Calculated properties

Within r²SCAN, a S dopant on a C site in β-SiC (charge state +1, 1 unpaired electron) is found to have an off-centre shift of sulfur relative to the lattice site of 0.00 Å.
Within LAK on r2SCAN geometries, an O atom (bonded to 3 Zn; 3.43 Å from the defect) at an O vacancy (charge 0; the missing O was bonded to 1 Ga and 3 Zn; nearest metals Zn at 1.5 Å, Ga at 1.7 Å, Zn at 2.2 Å, Zn at 2.2 Å and Zn at 3.3 Å) in amorphous Ga-Zn oxide (Ga:Zn = 1:2) (remark: such values missed their lab check; a learned potential made the glass) is found to have an oxygen-17 quadrupolar coupling C_Q of 4.94 MHz.
Within r²SCAN, a Ga atom (bonded to 4 O; 3.96 Å from the defect) at two interstitial H from a split H2 (charge 0; as one H on metal and a hydroxyl; the metals nearest to either H are In at 1.8 Å, Ga at 2.3 Å, In at 2.7 Å, In at 2.7 Å and In at 2.8 Å) in amorphous indium-gallium oxide (1:1 In:Ga) (remark: such values missed their lab check; a learned potential made the glass) is found to have a quadrupole interaction constant C_Q of the ⁷¹Ga nucleus of 13.5 MHz and an electric field gradient asymmetry parameter of 0.82.
Within PBEsol on HSE06 geometries, a Co dopant on an Al site in α-Al2O3 (charge +1, spin 1/2, about C3 symmetry, nucleus: Al with 6 O at 1.84 to 2.04 Å, 3.57 Å from the atom with the most spin, mean of 3 alike) (remark: the isotropic part lacks core polarization) is found to have a ²⁷Al isotropic hyperfine coupling constant of 0.58 MHz and an axial part b of the aluminum-27 hyperfine interaction (A∥ = A_iso + 2b) of 0.66 MHz.
Within r²SCAN, Al substituting for Si at the coincidence interface of tetragonal WSi2(110) with Si-terminated 3C-SiC(111) (one solute atom per 0.71 nm², matched at 4:9 surface cells, rotated by 0.2°, SiC strained by -1.7% and -2.5%) (remark: this method missed its lab check; an idealized interface, with no sites tried inside the SiC; includes a transfer of charge that parted faces wouldn't have) is found to have a solute-induced change in the work of separation per solute atom in the Rice-Wang model, solute on the SiC side after fracture (negative = embrittling) of 0.00 eV and a segregation-induced change in W_sep per unit area (solute staying on the SiC fracture surface) of 0.00 J m-2.
gaseous TaH2(N(CH3)2)Cp2 was studied in ωB97X-D3(BJ), where its dipole moment equals 2.67 D.
Within r²SCAN, B on Al's site next to Ge on Al's site in wurtzite AlN (space group P63mc) (charge -1, Cs symmetry, atom: the defect's B, with 3 N as neighbours) is found to have a largest eigenvalue of the on-site force-constant matrix (all other atoms held fixed) of 46.2 eV/Å², an on-site force constant along the intermediate principal axis (all other atoms fixed) of 22.2 eV/Å² and a smallest eigenvalue of the on-site force-constant matrix with all other atoms held fixed of 12.9 eV/Å².
Within r²SCAN, an O atom (bonded to 3 In; 3.80 Å from the defect) at an O vacancy with one H 3.0 Å away (charge -1; as H on metal; the missing O was bonded to 1 Ga and 2 Zn; the metals nearest to the vacant site are Ga at 1.6 Å, Zn at 1.7 Å, Zn at 2.0 Å, Zn at 3.0 Å and Zn at 3.2 Å) in a-InGaZnO (In:Ga:Zn = 5:1:3) (remark: such values missed their lab check; a learned potential made the glass; it may ionize in a larger cell; metals trap two of the electrons, and in HSE06 such forms are almost never as stable as charge +1) is found to have an oxygen-17 quadrupolar coupling C_Q of 4.95 MHz and an electric field gradient asymmetry parameter of 0.22.
interstitial hydrogen close to the interface between SiO2 and GaN(1-100) (5.3 Å into the GaN from interface 1, bonded to 1 N at charge +1, bonded to 3 Ga at charge -1, Fermi level at the VBM of GaN, against H2 molecules) was studied in HSE06 (remark: one site in one model; not checked against measurements), where its defect formation energy in charge state 0 equals 2.98 eV and its defect formation energy in charge state -1 equals 4.90 eV.
Au at a substitutional site complexed with Ge at a substitutional site in diamond cubic Si (space group No. 227) (charge 0, spin 3/2, about C3v symmetry, nucleus: Si with 4 Si at 2.34 to 2.36 Å, 3.87 Å from the atom with the most spin, mean of 6 alike) was studied in DD-PBE0 on HSE06 geometries (remark: the ground state is unsure; the isotropic part lacks core polarization), where its ²⁹Si a_iso equals -3.61 MHz and its axial spin-dipolar term b of the ²⁹Si A-tensor (A∥ = a_iso + 2b) equals -1.30 MHz.
A C dopant on a P site complexed with an O dopant on a P site in cubic InP (space group No. 216) (charge 0, Cs symmetry, local vibrational mode: the 3rd highest of 6, mainly a stretch of In-C) was studied in r²SCAN (remark: the structure may be metastable in r2SCAN), where its harmonic vibrational frequency equals 481 1/cm, its harmonic frequency calculated in the 64-atom host supercell with one k-point equals 477 1/cm and its vibrational frequency in the harmonic approximation with the defect's C labelled as ¹³C rather than ¹²C equals 464 1/cm.
the first TS of aqueous water attack cleaving the Si-N bond of the silicon nitride model cluster SiF3-NHSiH3 (no further explicit waters, etchant at 1 mol/L, associative path; at this point: Si-O forms and H transfer) was studied in ωB97M-V/SMD//B3LYP-D4, where its Si(central)–N(leaving) Wiberg index equals 0.60, its central Si atomic charge (IAO) equals 2.03 e, its IAO charge on the leaving N equals -1.11 e and its WBI of the forming Si–O bond equals 0.44.
a vanadium adatom on iridium (100) was studied in r2SCAN+rVV10, where its nearest-neighbor Ir distance at the lowest-energy site equals 2.39 Å, its adatom height at the lowest-energy site, relative to the outermost atom of the clean surface equals 1.50 Å, its Bader charge at the lowest-energy site equals 1.16 e and its abs(μ_spin) on the adatom (Hirshfeld, lowest site) equals 0.00 μB.
Within HSE06 + one-dimensional multiphonon theory, a Hf dopant on an In site complexed with a vacancy on the Ga sublattice in InGaZnO4 (space group No. 10) (cation-ordered structure, In site coordinated by 6 O, average distance 2.19 Å, total magnetic moment 1 μB for q = +1 and 2 μB for q = 0, metastable configuration for q = +1) (remark: may be a broken-symmetry spin state; one charge is never the lowest (negative U); the carrier's state changes on the way, so the curve is extrapolated; from an extrapolated curve; other routes probably dominate; such values missed their lab check badly, and real capture can be far faster) is found to have a σn (direct multiphonon, 300 K, q = +1) of 4.4e-21 cm², a σn (direct multiphonon, 150 K, q = +1) of 1.5e-22 cm², a σn (direct multiphonon, 450 K, q = +1) of 7.4e-20 cm², a direct multiphonon electron capture coefficient at 300 K for the defect in charge state +1 of 1e-13 cm³/s and an activation energy of the electron capture cross-section near 300 K, charge state +1 of 0.17 eV.
Within r²SCAN, Si on Ga's site with added H near the interface of Al2SiO5 on GaN(0001) (3.5 Å into the GaN from interface 1, the Ga face, (0001), of GaN against Al2SiO5) (remark: one site in one model; shallow levels aren't counted; the passivant doesn't stay bonded at the defect) is found to have a stable charge state q at EF = EV (GaN) of 2 e and a thermodynamically stable charge state at EF = E_CBM in GaN of 0.00 e.
the ligand redistribution WOF4(g) + TiCl4(g) → WOClF3(g) + TiCl3F(g) was studied in ωB97M-V on a saddle from the learned potential OrbMol-v2 (remark: not checked against measurements; DFT didn't confirm this saddle), where its relative electronic energy of the singlet TS for step 2 of 2 (separated reactants taken as zero) equals -22.0 kJ/mol.
Within HSE06 on r2SCAN geometries, heavily doped AlAs (F-43m) with 3.12% substitution of Al by Be ([Be] = 6.8×10²⁰ cm⁻³) (periodically repeated neutral dopants, lattice constants fixed at the undoped r2SCAN values, no SOC) (remark: not checked against measurements) is found to have a free-hole count per dopant of 1 and a calculated undoped host band gap of 2.086 eV.
Within HSE06+D3(BJ)//r2SCAN+rVV10, an adsorbed Mg 2-mer on clean rutile-type TiO2(110) (most stable configuration found, no reaction with the surface) (remark: the same calculation in r2SCAN+rVV10 missed its lab check; the program warned about an electronic state; depends on the slab's thickness) is found to have an island binding energy per atom with respect to well-separated adatoms (> 0 if bound) of 0.48 eV, an E_(N−1) + E1 − EN (adsorbed clusters and isolated adatom) of 0.95 eV and a cluster binding energy per atom with respect to atoms in vacuum (> 0 if bound) of 2.27 eV.
Decohesion between adjacent (110) planes in Pt2Si (space group No. 139) (cleaved between atomic layers 1.39 Å apart, one surface Pt-terminated and the other Si-terminated) was studied in RPBE on rescaled r2SCAN geometries (remark: not checked against measurements), where its Griffith work of fracture after relaxation in a 1×1 in-plane cell (both fracture surfaces together) equals 3.30 J m-2, its unrelaxed work of separation (both surfaces combined) equals 3.50 J m-2 and its σ_max of the rigid traction–separation curve (estimated at the r²SCAN peak position) equals 26.7 GPa.
a single Co adatom on Pt(111) under 3% of biaxial compression was studied in transition-state theory on PBEsol with r2SCAN+rVV10's prefactor (remark: not checked against measurements), where its adatom hop rate per path along the easy diffusion direction at 25 °C equals 8.4e+08 s⁻¹, its adatom hop rate per path along the easy diffusion direction at 100 °C equals 4.2e+09 s⁻¹, its adatom hop rate per path along the easy diffusion direction at 250 °C equals 2.6e+10 s⁻¹ and its adatom hop rate per path along the easy diffusion direction at 400 °C equals 7.3e+10 s⁻¹.
Within r2SCAN+rVV10, a 4-atom Nb cluster on bare GaN(10-10) (lowest form found, unreacted with the surface) (remark: this method missed its lab check; the flat form isn't level) is found to have an excess energy per atom relative to the bulk metal of 1.51 eV and a cluster binding energy per atom with respect to atoms in vacuum (> 0 if bound) of 5.25 eV.
An In atom (with a share of the trapped electrons; neighbours O at 2.14, 2.15 and 2.26 Å; nearest metal In at 2.85 Å; 2.05 Å from the defect) at an O vacancy (charge 0; the missing O was bonded to 3 In and 1 Zn; nearest metals In at 2.1 Å, In at 2.1 Å, Zn at 2.6 Å, In at 2.9 Å and Zn at 3.7 Å) in a-InGaZnO (In:Ga:Zn = 10:1:1) was studied in r2SCAN ΔSCF (remark: not checked against measurements; a learned potential made the glass), where its In 3d BE shift vs. mean In BE of the defect-free film equals -0.01 eV.
Within PBEsol ΔSCF on r2SCAN geometries, a F dopant on an O site complexed with a Sc dopant on a Hf site in ordered Hf0.5Zr0.5O2 (space group No. 7) (polar orthorhombic phase, Hf and Zr in alternate (001) planes, charge -2, on the O site with 2 Zr at 2.04 to 2.16 Å and 1 Hf at 2.13 Å, atom: Zr with 6 O at 2.10 to 2.24 Å and 1 F at 2.20 Å, 2.2 Å from the defect) (remark: such values missed their lab check, which had only other elements; less sure, as charge may have moved towards the hole) is found to have a ΔEB(Zr 3d) relative to the perfect crystal of -1.67 eV.
The reaction W-O + HBr → W-Br + H-O of one molecule with one W-O bond in WO3 in non-crystalline form (at one 1.7 Å bond picked for a low transition state, with the attacked W bonded to 5 O, and the leaving O to 1 W, at the transition state) was studied in r2SCAN+rVV10 (remark: a learned potential made the glass; its cells are open ones, with large voids; the attacked bond doesn't fully break), where its Bader charge on the attacked W atom equals 3.01 e, its Bader charge q(O) of the leaving atom equals -0.90 e, its Bader effective charge of the Br atom originating from the molecule equals -0.33 e and its Bader charge on the transferred H atom equals 0.37 e.
the reaction MoO2(acac)2(g) + 4/3 BH3(g) → Mo(s) + 4/3 BH2OC(CH3)(CHC(CH3)(O))(g) + 10/3 CO(g) + 3 H2(g) (acac: acetylacetonate) was studied in rev-vdW-DF2 (remark: this method missed its lab check, putting depositions too far uphill), where its E_elec(products) − E_elec(reactants) equals 3.64 eV, its thermodynamic driving force as ΔG of reaction at 200 °C, each gas at 1 bar equals -0.56 eV, its thermodynamic driving force as ΔG of reaction at 300 °C, each gas at 1 bar equals -1.30 eV and its thermodynamic driving force as ΔG of reaction at 400 °C, each gas at 1 bar equals -2.04 eV.
Within r²SCAN, a S dopant on an O site complexed with a Sr dopant on a Hf site in monoclinic HfO2 (space group No. 14) (minimum-energy configuration at every charge state) (remark: its two charges lie on unlike sites or axes; not checked against measurements) is found to have a transition level ε(2-/0) measured from the VBM of 1.82 eV, a shift per unit pressure of the (0/-2) defect level measured from the valence band edge, ET − EV of 7 meV/GPa and a rate of change with pressure of EC − ET for the (0/-2) level of -1 meV/GPa.
the gas-phase abstraction Mo((CH3)3CN)2Cl2 + CH3 → Mo((CH3)3CN)2Cl + CH3Cl was studied in transition-state theory with Eckart tunneling on PBE0-D3(BJ)//ωB97X-D3(BJ) (remark: not checked against measurements), where its log10 of the bimolecular rate constant in cm³/(molecule·s) at 100 °C (high-pressure limit) equals -23.1, its log10 of the bimolecular rate constant in cm³/(molecule·s) at 200 °C (high-pressure limit) equals -20.9, its log10 of the bimolecular rate constant in cm³/(molecule·s) at 300 °C (high-pressure limit) equals -19.5 and its log10 of the bimolecular rate constant in cm³/(molecule·s) at 400 °C (high-pressure limit) equals -18.5.
The reaction Mg* + 2 HCl(g) + 2 N2H4(g) → Mg vacancy holding 2 H + MgCl2(N2H4)2(g) at a top Mg atom (originally bonded to 5 O) on bare (100) facet of MgO (surface unit cell of 1.41 nm²) was studied in r2SCAN+rVV10 (remark: not checked against measurements), where its ΔE_overall per atom removed equals -1.72 eV.
Within PBEsol on HSE06 geometries, a Sn dopant on a La site in hexagonal La2O3 (charge -2, spin 1/2, about C1 symmetry, nucleus: O with 4 La at 2.34 to 2.58 Å, 3.46 Å from the atom with the most spin) (remark: this charge is never the stable one) is found to have a ¹⁷O hyperfine coupling (Axx + Ayy + Azz)/3 of -7.73 MHz, a ¹⁷O anisotropic HFCC A_aniso (A∥ = A_iso + 2A_aniso) of -3.74 MHz, an oxygen-17 quadrupole coupling constant (QCC) of -1.21 MHz and a spin density integrated over the atom's Voronoi cell of 0.053 electrons.
Within r2SCAN ΔSCF, an O atom (neighbours Ga at 1.84 Å (which has 4 O), Zn at 1.92 Å (4 O), Zn at 2.04 Å (4 O), Zn at 2.39 Å (4 O); 2.91 Å from the defect) at an O vacancy holding one H (charge -1; as H on metal; the missing O was bonded to 1 In, 1 Ga and 1 Zn; nearest metals Ga at 1.5 Å, Zn at 1.9 Å, In at 2.0 Å, Zn at 3.4 Å and Zn at 3.7 Å) in a-InGaZnO (In:Ga:Zn = 2:1:2) (remark: not checked against measurements; a learned potential made the glass; it may ionize in a larger cell; metals trap two of the electrons, and in HSE06 such forms are almost never as stable as charge +1; without the cell's charged background, about 0.2 eV higher per unit of positive charge) is found to have an O 1s BE shift vs. mean O BE of the defect-free film of 0.49 eV.
Within r2SCAN+rVV10, an O atom (in Cl2HOV; bonded to H and V; accepting an H bond from O) of the adsorbed product of the step O-VCl3* + H2O + H2O → O-VCl2(OH)* + HCl + H2O (earlier: VCl4 binds at O-H and loses Cl as HCl) on α-cristobalite SiO2(101) with 4.9 Q³ silanols/nm² (adsorbate coverage of 0.61 per nm²) (remark: the product may have lower forms) is found to have a r(O-H) of 0.97 Å, a r(O-V) of 1.82 Å, a H···A contact length of the accepted hydrogen bond (D = O) of 1.84 Å and a height above the topmost non-hydrogen atom of the adsorbate-free surface of 1.4 Å.
Within PBEsol ΔSCF on r2SCAN+rVV10 geometries, an N atom (bonded to 2 C and Hf; N-C 1.45 to 1.46 Å, N-Hf 2.06 Å) of intact adsorbed Hf(NEt2)4 on Ru(0001) surface with a 1/4 ML p(2×2) oxygen adlayer in hcp hollow sites (adsorbate coverage of 0.57 per nm²) (remark: not checked against measurements; a charge-transfer final state, so the main line may lie higher) is found to have a core-level N 1s binding-energy shift (relative to N bonded to 2 C and Hf in gaseous Hf(NEt2)4, after adding the adsorbate-free surface's work function) of -0.14 eV.